First-principles data

At the GGA-PBEsol level, PtIrW2(110) surface (space group P4/mmm, No. 123) (5.8 Å slab) shows a surface energy of 3.5 J/m².